Simulation summary

compound & symmetry & system & theory & remark & result \\
\hline
CH$_{3}$C(O)CHC(CH$_{2}$)O* → CH$_{3}$CCHC(CH$_{2}$)O* + O* on the Si-terminated NiSi$_{2}$(111) surface & - & - & rev-vdW-DF2 & - & r(C···O) of the scissile bond in the transition structure 2.03 Å; transition-state imaginary-mode wavenumber with immobile slab atoms, sign dropped 315 cm^-1; net Bader charge of the adsorbate at the transition state -2.78 e; ΔZPE‡ (forward) -0.09 eV \\
one W atom on free-standing monolayer h-BN with a 21.8° tilt boundary of pentagons and heptagons, with N-N bonds & - & - & RPBE on r2SCAN+rVV10 geometries & not checked against measurements; a trap on the path costs more to leave; from below, a trap on the path costs more to leave; the highest hop lies on one face, not in the crossing; assumes that the spin changes freely & permeation barrier through the sheet from the upper side, relative to the adsorption site where the atom lands 0.59 eV; ΔE‡ for upward passage through the sheet, relative to the landing site on the lower face 0.65 eV \\
gas-phase ion-pair formation e⁻ + InEtCl → InEt⁺ + Cl⁻ + e⁻ & - & - & CCSD(T)//ωB97X-D3(BJ) & not checked against measurements & thermodynamic threshold energy at 0 K 6.28 eV \\
gaseous MnO2F & - & name: fluorodioxomanganese & PBE0-D3(BJ)//ωB97X-D3(BJ) & not checked against measurements; the double hybrid and the other functionals disagree; a ground state's spin is unsure & ionisation energy (vertical) 11.74 eV; adiabatic electron affinity EA_ad 3.34 eV \\
amorphous In-Ga-Zn oxide (In:Ga:Zn = 4:1:1) & - & O atom (bonded to 3 In and 1 Zn; 3.96 Å from the defect) at an O vacancy holding two H (charge +2; as one H on metal and a hydroxyl; the missing O was bonded to 2 In, 1 Ga and 1 Zn; nearest metals In at 1.6 Å, Ga at 2.4 Å, In at 2.5 Å, Zn at 2.8 Å and In at 3.7 Å) & LAK on r2SCAN geometries & such values missed their lab check; a learned potential made the glass & electric quadrupole coupling constant C_Q of the O-17 nucleus 1.37 MHz \\
HfOF + F⁻ channel of DEA to gaseous HfOF$_{2}$ & - & - & ωB97M-V//ωB97X-D3(BJ) & not checked against measurements & thermodynamic threshold energy at 0 K 3.05 eV \\
surface-hydroxylated (0001) α-Al$_{2}$O$_{3}$ (areal density of bridging OH = 15.3 nm⁻²) & - & C atom (in C2H5S; bonded to 3 H and C) of the adsorbed product of the step OH* + EtSH → SEt* + H2O, coverage = 0.73/nm2 & PBEsol ΔSCF on r2SCAN+rVV10 geometries & its lab check passed, but had no case like this; the product may have lower forms & C 1s BE (vs. E$_{vac}$ of the adsorbate-free surface, one-point calibration to experiment) 289.17 eV \\
a-InGaZnO (In:Ga:Zn = 4:2:3) & - & O atom (neighbours Zn at 1.97 Å (which has 4 O), Zn at 1.99 Å (4 O), In at 2.16 Å (6 O), In at 2.24 Å (6 O); H at 2.16 Å; 2.16 Å from the defect) at interstitial H (charge 0; as H on metal; nearest metals Zn at 1.8 Å, Ga at 2.6 Å, Zn at 2.8 Å, In at 2.8 Å and In at 3.1 Å) & r²SCAN & a learned potential made the glass; the structure isn't a minimum in HSE06; this form is never the stable one in HSE06 & atomic s spin population ρ$_{s}$ in the PAW sphere 0.008 electrons; p component of the local spin magnetization in the PAW sphere 0.133 electrons \\
the aqueous cleavage of the Si-H bond of SiH(SiH3)2-H (a cluster model of silicon) by water & - & 2 further explicit waters, in pure water, direct path with no adduct & ωB97M-V/SMD//B3LYP-D4 & this method missed its lab check; the change with temperature is unreliable & effective activation Gibbs energy at 80 °C (maximum rise above the lowest preceding minimum, reactants included) 155.7 kJ mol⁻¹; log10 of the Eyring rate constant per bond (s⁻¹) in pure water at 80 °C -10.2; effective activation Gibbs energy at 160 °C (maximum rise above the lowest preceding minimum, reactants included) 170.3 kJ mol⁻¹; log10 of the Eyring rate constant per bond (s⁻¹) in pure water at 160 °C -7.6 \\
indium gallium zinc oxide (InGaZnO$_{4}$) & P2/m & N interstitial (N$_\text{i}$), Ga and Zn ordered in rows, charge +2, C1 symmetry, local vibrational mode: the 3rd highest of 3 found about its light atoms, mostly of atoms other than the defect's N & r²SCAN & its lab check passed, but had no case like this; further local modes may be missing & harmonic wavenumber 758 cm^-1; harmonic vibrational frequency with the defect's ¹⁴N replaced by ¹⁵N 757 cm^-1 \\
dissociative electron attachment to gas-phase SnCl$_{3}$Br yielding SnCl$_{3}$⁻ + Br & - & - & PBE0-D3(BJ)//ωB97X-D3(BJ) & not checked against measurements & thermodynamic threshold energy at 0 K -1.01 eV \\
an isolated pair of neutral C and I atoms & - & lowest electronic state found, head-on collision, by centre-of-mass energy & scalar-relativistic PBE0 & not checked against measurements & r$_{min}$ at 1 eV 1.556 Å; r$_{min}$ at 3 eV 1.491 Å; r$_{min}$ at 10 eV 1.353 Å; r$_{min}$ at 30 eV 1.164 Å; r$_{min}$ at 100 eV 0.899 Å; r$_{min}$ at 300 eV 0.655 Å \\